DFT results

At the r²SCAN level, ordered Al0.25In0.5Ga0.25As [P-42m] shows an ω_max(Γ) of the simulation cell of 338.8 1/cm and an excess enthalpy over a mechanical mixture of P-43m AlGa3As4 and P-43m AlIn3As4 of 12.67 meV per atom.
According to DFT-LDA, a neutral H interstitial in TiNb2Cu [P4mm] (32-atom cell) has an electronic DOS in a window of about ±0.4 eV centered on the Fermi energy of 1.001 states/eV per atom.
According to BEEF-vdW, a cadmium atom occupying an aluminum lattice site (CdAl) (13-fold site) in Al5Ni2RuTi2 [P4/mmm] (1-in-20 replacement) has an electronic DOS in a window of about ±0.4 eV centered on the Fermi energy of 0.633 states/eV per atom.
According to HSE06@PBE, a sheet of γ-InSe [R3m] (2 layers) has a calculated smallest valence-to-conduction band gap at the same k-point of 1.738 eV. Experiment gives bulk InSe (rhombohedral, R3m) a smallest direct gap of 1.35 eV.
At the SCAN+rVV10 level, a nickel atom occupying a zinc lattice site (NiZn) in RhSnZn [F-43m] (1-in-8 replacement) (remark: doubtful: it includes the strain energy of another functional's geometry) shows a ΔE_sub of 0.84 eV.
According to GGA-PBEsol, a (110) film of GdHg (about 13 Å thick, with La for the outermost Gd) has an E_vac − EF of 3.13 eV.
According to DFT-LDA, Al2Ca4Cu3Zn3 [Pm] has an electronic DOS in a window of about ±0.4 eV centered on the Fermi energy of 0.475 states/eV per atom.
At the GGA-PBEsol level, Al3GaGe2W3 [C2] (remark: without LO-TO splitting) shows a maximum zone-center phonon frequency (no LO-TO splitting) of 378 1/cm.
At the r²SCAN level, AgGaLaSc [F-43m] shows an electronic DOS in a window of about ±0.4 eV centered on the Fermi energy of 0.799 states/eV per atom.
According to GGA-PBEsol, the AsSe3Tl3(11-20) surface [R3m] (14.7 Å thin film) has an electron affinity of 3.76 eV.
At the r²SCAN level, a neutral vacancy on the tantalum sublattice (VTa) in C2N4TaZr5 [P-6m2] (48-atom host supercell) shows an average outward displacement of the defect's nearest neighbors of 0.148 Å and a largest atomic shift in the host crystal of 0.155 Å.
At the WC level, a zinc atom occupying an indium lattice site (ZnIn) in CuAu-ordered CuInS2 (doped with 25% zinc) shows a calculated largest Eg near the Fermi energy of 0.230 eV and a calculated energy gap between occupied and unoccupied states of 0.000 eV. When undoped CuInS2 (chalcopyrite, I-42d) is measured, the band gap is 1.5 eV.